{"compound": "Si (elemental silicon)", "system": "Se-vacancy complex, total spin moment of 1 μB in the +1 charge state and 2 μB in the 0 charge state", "method": "HSE06", "remark": "the spin is unsure; such values missed their lab check", "relaxation energy (charge +1, from the geometry of charge 0) [eV]": 0.23, "Huang Rhys factor (charge +1, from the geometry of charge 0)": 16, "effective phonon energy (charge +1, along the +1/0 configuration coordinate) [meV]": 14, "relaxation energy (charge 0, from the geometry of charge +1) [eV]": 0.26, "Huang Rhys factor (charge 0, from the geometry of charge +1)": 18, "effective phonon energy (charge 0, along the +1/0 configuration coordinate) [meV]": 14}
{"compound": "8-formula-unit CaTiO3 perovskite supercell with 1 Y substituted for Ti and 1 F for O", "system": "minimum-energy configuration among those sampled, fully optimized, P1 symmetry, a ≤ b ≤ c in pseudocubic notation, monodomain, clamped-cell response at 0 K", "method": "r²SCAN+rVV10 with PBEsol's Born charges and ε∞", "remark": "this method missed its lab check; the field probably drives it into or near another form; the cell is polar, so this may be a frozen ferroelectric's response; r2SCAN+rVV10 overestimates undoped CaTiO3's permittivity", "permittivity between fields of ±1 MV/cm (along b)": 106, "polarization induced by 1 MV/cm (along b, in the stiffer sense) [μC/cm²]": 5.20, "energy density stored at 1 MV/cm (along b, in the stiffer sense) [J/cm³]": 2.43, "polarization induced by 1 MV/cm (along b, in the softer sense) [μC/cm²]": 13.32, "energy density stored at 1 MV/cm (along b, in the softer sense) [J/cm³]": 6.83}
{"compound": "wurtzite GaN with 16.7% Zn and 16.7% Hf on the cation sublattice", "system": "film orientation (0001), +2% biaxial strain, single quasi-random Ga32Zn8Hf8N48 supercell, mono-domain", "method": "PBEsol", "remark": "not checked against measurements", "piezoelectric constant e33 [C/m²]": 2.27, "piezoelectric constant e31 [C/m²]": -0.33, "piezoelectric constant e15 [C/m²]": -0.16, "piezoelectric constant e31,f of a clamped film [C/m²]": -1.40}
{"compound": "the sublimation 1/2 Al2(C12H26N2O2)2(Me)2(s) → AlC13H29N2O2(g) (C12H26N2O2 has SMILES CN(C)CCN(CC(C)(C)[O-])CC(C)(C)[O-])", "system": "molecular crystal, space group P21/c, 2 formula units per primitive cell", "method": "r²SCAN+rVV10//rev-vdW-DF2", "remark": "the same calculation in rev-vdW-DF2 missed its lab check on differences between like compounds", "static sublimation energy (no vibrations) [kJ/mol]": 194.1, "sublimation enthalpy at 298 K (estimated as the static energy minus 2RT) [kJ/mol]": 189.1}
{"compound": "α-aluminium oxide", "space_group": "#167", "system": "substitutional Pd on the Al site, total spin moment of 0 μB in the +1 charge state and 1 μB in the 0 charge state", "method": "r²SCAN", "remark": "such values missed their lab check", "relaxation energy (charge +1, from the geometry of charge 0) [eV]": 1.18, "Huang Rhys factor (charge +1, from the geometry of charge 0)": 16, "effective phonon energy (charge +1, along the +1/0 configuration coordinate) [meV]": 65, "relaxation energy (charge 0, from the geometry of charge +1) [eV]": 1.29, "Huang Rhys factor (charge 0, from the geometry of charge +1)": 18, "effective phonon energy (charge 0, along the +1/0 configuration coordinate) [meV]": 63}
{"compound": "INT2 on the aqueous-phase pathway for Si–N bond breaking by NH3 in the Si(OH)3-NHSiH3 cluster model of silicon nitride", "system": "3 further explicit waters, etchant at 1 mol/L, associative path; at this point: adduct", "method": "B3LYP-D4/C-PCM", "Si-N distance (bond to the leaving group) [Å]": 2.032}
{"compound": "Σ75 (7-51)[11-2] symmetric tilt grain boundary in CsCl-type IrAl", "method": "RPBE", "remark": "not checked against measurements", "grain boundary energy [J/m²]": 1.352}
{"compound": "bare Pt(111) surface", "system": "Mo(C6H6)2 adsorbed, 1.07 nm² periodic slab, gas held at 10 Pa", "method": "transition-state theory on r²SCAN+rVV10", "remark": "crowded by its periodic images; its electronic state is in doubt; the adsorbed molecule has a nearly broken bond", "log10 of the equilibrium fractional coverage by the intact molecule, ignoring reactions (250 °C)": 0.0}
{"compound": "gas-phase reaction BCl2(OH) → BCl(OH) + Cl", "method": "a collision-limit estimate on ωB97M-V//PBE0-D3(BJ)", "remark": "not checked against measurements", "log10 of an upper bound on the high-pressure rate constant in s⁻¹ (200 °C)": -39.2, "log10 of an upper bound on the high-pressure rate constant in s⁻¹ (300 °C)": -29.4, "log10 of an upper bound on the high-pressure rate constant in s⁻¹ (400 °C)": -22.5}
{"compound": "TiO2 in the amorphous state", "system": "one H2O molecule, most favorable site in one cell, center to nearest glass atom 2.32 Å before insertion, shortest contact after insertion 1.95 Å for H–O, no thermal motion", "method": "r²SCAN+rVV10", "remark": "a learned potential made the glass; for the intact gas, which may also react with the glass", "Bader charge of the molecule [e]": 0.05, "longest bond length in the molecule [Å]": 0.982, "largest displacement of an atom of the glass [Å]": 0.25, "strain energy of the glass [eV]": 0.63}
{"compound": "interstitial H near the interfaces of the Hf0.5Zr0.5O2/SiO2/Si(001) structure", "system": "6.5 Å into Si from interface 1, upper Si(001)/SiO2 interface, 2 Si bonds at q = +1, 1 Si bonds at q = -1", "method": "TASK", "remark": "one site in one model; a metastable level in HSE06; the same calculation in HSE06 missed its lab check", "transition level above valence band of Si (0/-1) [eV]": 0.61}
{"compound": "H-covered Ru(0001) (θ = 1 ML, fcc sites)", "system": "C atom (in C4HF6; bonded to H and 2 C, and to Ru of the surface) of reacted hexafluorobutadiene (turned into C4HF6 (with H from the slab, on Ru)), surface coverage 0.99 nm⁻²", "method": "r²SCAN ΔSCF on r²SCAN+rVV10 geometries", "remark": "not checked against measurements; other products may be lower", "core-level C 1s binding-energy shift (relative to C bonded to 2 C and F in gaseous C4F6, after adding the adsorbate-free surface's work function) [eV]": -5.04, "initial-state part of the C 1s shift (relative to C bonded to 2 C and F in gaseous C4F6, after adding the adsorbate-free surface's work function) [eV]": -1.91, "final-state (screening) part of the C 1s shift (relative to C bonded to 2 C and F in gaseous C4F6, after adding the adsorbate-free surface's work function) [eV]": -3.13}
{"compound": "low-density amorphous structure of InGaZnO4 at 5.24 grams per cubic centimetre", "system": "O atom (bonded to 1 In and 2 Ga; 3.03 Å from the defect) at interstitial H (charge +1; as a hydroxyl; nearest metals Ga at 2.4 Å, Zn at 2.5 Å, Ga at 2.7 Å, Ga at 3.4 Å and Zn at 3.5 Å)", "method": "r²SCAN", "remark": "not checked against measurements; a learned potential made the glass; without the cell's charged background, about 0.2 eV higher per unit of positive charge; with the core hole its sign may differ", "initial-state O 1s binding-energy shift (relative to its element's mean in the defect-free film) [eV]": 0.14, "initial-state O 1s binding-energy shift (relative to the same atom without the defect) [eV]": -0.03}
{"compound": "(101) surface of α-cristobalite SiO2 with 4.9 Q³ silanols/nm²", "system": "band of the symmetric Si-Cl stretch of Cl bonded to Si (mixed with the motion of the slab's own bonds; skeletal bend at Si bonded to three Cl and O; one mode per cell) at the reacting site after the step O-H* + Si(nPr)Cl3 → O-SiCl3* + C3H8, supercell cross-section 1.6 nm²", "method": "PBEsol", "remark": "not checked against measurements; the product may have lower forms; less sure, as it couples to atoms that were held", "infrared intensity (per cell, field normal to the surface) [km/mol]": 18}
{"compound": "polar orthorhombic (Pca21) HfO2 with Al on 6.25% of the cation sites and Nb on 6.25% of the cation sites", "system": "stress-free, one quasi-random Hf28Al2Nb2O64 cell, single domain, axis 1 the long one and 3 along the polarization as counted from fluorite", "method": "LDA", "remark": "not checked against measurements", "elastic constant C44 [GPa]": 90, "elastic constant C55 [GPa]": 90, "elastic constant C66 [GPa]": 128}
{"compound": "Ce in place of Hf at the 180° domain wall on (100) in polar orthorhombic (Pca21) HfO2", "system": "with the tetragonal pattern kept and the polar layers in register, charge 0, defect at (0, 0, 0) of the non-polar parent's cell, one defect per 51 Å² of wall", "method": "r²SCAN on r²SCAN+rVV10 geometries", "remark": "not checked against measurements; the fixed cell favours places midway through a step", "binding energy to the wall (positive if they attract) [eV]": 0.102}